| Formula | Symmetry | System | Method | Remark | Result |
|---|---|---|---|---|---|
| the gas-phase reaction SiMe3(tBu) → SiMe3 + tBu | - | - | a collision-limit estimate on r²SCAN-D4//PBE0-D3(BJ) | not checked against measurements | log10 of an upper bound on the high-pressure rate constant in s⁻¹ (200 °C) -12.9; log10 of an upper bound on the high-pressure rate constant in s⁻¹ (300 °C) -7.1; log10 of an upper bound on the high-pressure rate constant in s⁻¹ (400 °C) -3.0 |
| the gas-phase reaction Al(N(CH3)2)2(iPr-amd) → Al(CH3CH(CH3)NC(CH2)NCH(CH3)CH3)(N(CH3)2) + HN(CH3)2 | - | iPr-amd: N,N'-diisopropylacetamidinate | ωB97M(2)//PBE0-D3(BJ) | not checked against measurements | reaction enthalpy at 298 K 228.2 kJ/mol |
| monoclinic B4C | Cm, no. 8 | N-on-C substitution (N(C)), Wyckoff 2a site, 4-fold coordinated by B, mean neighbour distance 1.56 Å | r²SCAN | - | Bader charge of the N atom (defect charge +1) -2.33 e; Bader charge of the N atom (defect charge -1) -2.30 e |
| amorphous In-Ga-Zn-O (In:Ga:Zn = 1:1:2) | - | Zn atom (bonded to 4 O at 1.93 to 2.05 Å) (the higher in coupling of 2 such), pristine structure from quench run 5 | LAK on r²SCAN geometries | such values missed their lab check; a learned potential made the glass | quadrupole coupling C_Q of ⁶⁷Zn 26.9 MHz |
| wurtzite Al0.67Sc0.33N with Ga on 8.33% of the cation sites | - | (0001) film at +2% biaxial strain, one quasi-random Al28Sc16Ga4N48 cell, lowest unconstrained path found for polarization reversal in 48 formula units | HSE06 on r²SCAN+rVV10 geometries | not checked against measurements | switching barrier 56.4 meV per formula unit |
| cubic CdTe | F-43m, no. 216 | 90° partial dislocation of Shockley type, Burgers vector b = 1/6⟨112⟩, ξ = ⟨110⟩, glide on (111), lowest-energy core configuration among those tried, dipole supercell, d_core–core = 21 Å | r²SCAN | not checked against measurements; the cell has little or no gap, so it may not be converged | shortest Cd-Te bond (at the Cd core) 2.73 Å; longest Cd-Te bond (at the Cd core) 3.00 Å |
| Si:In (Fd-3m, [In] = 2.3×10²⁰ cm⁻³, 0.463% of Si sites) | - | without spin-orbit coupling, periodic arrangement of neutral dopant atoms, undoped bulk r2SCAN cell dimensions | TASK on r²SCAN geometries | not checked against measurements | dopant scattering potential for holes (rms matrix element times cell volume, between states 0.39 Å⁻¹ apart and 0.12 eV from the band edge) 200 eV Å³ |
| initially clean asymmetric-dimer Si(100)-p(2×2) with HBr added to a coverage of 0.8 × 10¹⁴ cm⁻² | - | recoil ejection of Br from the surface, T = 0 K, cell area A = 1.18 nm², outward recoil ⊥ surface, outermost Br bound to 1 surface Si | r²SCAN | - | length of its Br-Si bond to the surface (before the kick) 2.25 Å; Bader charge of the kicked Br (before the kick) -0.67 e |
| O2 on Se's site in free-standing monolayer PdSe2 (pentagonal) | - | - | HSE06 | a hybrid suits the metal reservoir poorly; not checked against measurements | formation energy when neutral (from O2 gas and solid Se) 0.00 eV |
| Cl segregant at the Σ11 (113)[1-10] STGB in fcc Rh | - | solute coverage of one atom per 0.84 nm² | r²SCAN | not checked against measurements | free-surface segregation energy from a substitutional site in bulk Rh (negative if bound) (solute left where the cleavage finds it) -4.92 eV |
| reaction AlH(Me-amd)* → Al(Me-amd)* + H* on Al/Ir-terminated IrAl(110) | - | Me-amd: N,N'-dimethylacetamidinate | harmonic transition-state theory on RPBE//rev-vdW-DF2 | - | log10 of the backward rate constant in s⁻¹ (300 °C, per site at unit coverages) 11.4 |
| hydroxylated (0001) surface of α-Al2O3 with a bridging OH coverage of 15.3 per nm² | - | ordered monolayer of the aminosilane C10H17NSi (O-H* + R-SiMe2(NMe2) → O-SiMe2R* + HNMe2, R = phenyl), coverage 3.41 molecules nm⁻², 2 per surface cell | optB88-vdW on rev-vdW-DF2 geometries | not checked against measurements; includes a rearrangement of the surface | reaction energy per molecule (from the uncoated surface and the gas, negative if favourable) 0.52 eV |
| rock-salt GaN co-doped with 4.17 at.% Ca and 2.08 at.% Nb (cation basis) | - | no applied stress, one SQS realization with cell contents Ga45Ca2NbN48 | r²SCAN+rVV10 | - | effective coordination number of Ga 5.9; mean bond length of Ga 2.111 Å; effective coordination number of Nb 5.9; mean bond length of Nb 2.098 Å; effective coordination number of Ca 6.0; mean bond length of Ca 2.296 Å |
| a-Ga-Zn-O (cation ratio Ga:Zn = 5:1) | - | Ga atom (bonded to 4 O; 3.42 Å from the defect) at an O vacancy holding one H (charge -1; as H on metal; the missing O was bonded to 3 Ga; nearest metals Ga at 1.3 Å, Ga at 2.0 Å, Ga at 2.4 Å, Ga at 3.0 Å and Ga at 3.5 Å) | HSE06 on r²SCAN geometries | such values missed their lab check; a learned potential made the glass; metals trap two of the electrons, and in HSE06 such forms are almost never as stable as charge +1 | quadrupole coupling C_Q of ⁷¹Ga 43.1 MHz |
| amorphous TiO2 with 4.1×10¹⁴ OH/cm² | - | reaction C5H7O2* + H2O → Hacac + OH* at a full inhibitor layer of acetylacetone (enol) (bound by Hacac + OH* → C5H7O2* + H2O; 2.0 per nm²), A = 1.46 nm², P = 10 Pa | transition-state theory on HSE06-D3(BJ)//r²SCAN+rVV10 | r2SCAN+rVV10 missed its lab check on layers' densities and losses; one patch of a glass that a learned potential made; the loss may only thin the layer | log10 of the net rate per site in s⁻¹, ignoring competing reactions (150 °C) -2.6; log10 of the net rate per site in s⁻¹, ignoring competing reactions (250 °C) -0.9; log10 of the net rate per site in s⁻¹, ignoring competing reactions (350 °C) -0.2; log10 of the net rate per site in s⁻¹, ignoring competing reactions (450 °C) 0.0 |
| SiFN(CH3)2(ads) → SiN(CH3)2(ads) + F(ads) on Si-terminated C54-phase TiSi2(111) | - | - | rev-vdW-DF2 | - | Si-F distance in the transition state (breaking bond) 2.34 Å; magnitude of the transition state's imaginary frequency (rigid slab) 118 cm-1; net Bader charge on the adsorbate in the transition state -0.61 e; zero-point correction to the forward barrier -0.04 eV |
| interstitial Zr in amorphous W2N | - | inserted into the largest voids, then relaxed, average over sites | r²SCAN | this method missed its lab check; a learned potential made the glass; single hops understate the barrier to diffusion | barrier of the easiest single hop 2.48 eV; solution energy at the easiest hop's saddle (against bulk Zr) 0.75 eV |
| interstitial Rb in amorphous InGaZnO4 | - | charge q = +1, average of all cells | r²SCAN | not checked against measurements; a learned potential made the glass; a lower path may be missing | barrier to migrate 10 Å from its lowest site 3.72 eV |
| bare monoclinic ZrO2(-111) | - | reaction SiMe3(NMe2) → SiMe3* + NMe2* (dissociative adsorption), 1.33 nm² cell | rev-vdW-DF2//r²SCAN+rVV10 | r2SCAN+rVV10 missed its lab check on barriers; a lower path may exist | activation barrier (from the adsorbed state) 1.03 eV; transition-state energy (relative to the separated reactants) -0.09 eV; reverse barrier 0.62 eV; overall barrier (largest rise from any state to a later one) 1.03 eV |
| InGaZnO4 (amorphous) | - | O atom (neighbours Ga at 1.83 Å (which has 4 O), Zn at 2.07 Å (4 O), In at 2.18 Å (5 O); H at 2.06 Å; 2.06 Å from the defect) at interstitial H (charge 0; as H on metal; nearest metals Zn at 2.0 Å, Ga at 2.5 Å, Zn at 2.6 Å, Ga at 2.8 Å and Ga at 3.2 Å) | LAK on r²SCAN geometries | a learned potential made the glass; the structure isn't a minimum in HSE06; this form is never the stable one in HSE06 | isotropic ¹⁷O hyperfine coupling -101 MHz; principal ¹⁷O hyperfine value (smallest in size) -76.0 MHz; principal ¹⁷O hyperfine value (middle in size) -76.0 MHz; principal ¹⁷O hyperfine value (largest in size) -151 MHz |
| column-ordered In-substituted AlN (25% of cations, whole columns along c) in the layered hexagonal structure with the buckling fixed at zero | - | no external stress, supercell composition Al36In12N48 | PBEsol | not checked against measurements | energy relative to the wurtzite phase 325.9 meV per formula unit |
| the reaction CoI2* → CoI* + I* on Al/Co-terminated CoAl(110) | - | - | harmonic transition-state theory on rev-vdW-DF2 | this method missed its lab check on barriers; the program warned about an electronic state | log10 of the backward rate constant in s⁻¹ (300 °C, per site at unit coverages) 7.4 |
| gas-phase dissociative ionization e⁻ + MgH(NEtMe) → Mg(NEtMe) + H⁺ + 2 e⁻ | - | - | ωB97M-V//ωB97X-D3(BJ) | not checked against measurements | thermochemical threshold energy at 0 K 16.56 eV |
| intermediate of the gas-phase ligand exchange Cu(P(CH3)3)Cp + AlH3 → CuH(P(CH3)3) + AlH2Cp | - | S = 0, new bonds formed and old bonds not yet broken | PBE0-D3(BJ)//ωB97X-D3(BJ) | not checked against measurements | enthalpy at 298 K relative to the separated reactants -116.9 kJ/mol |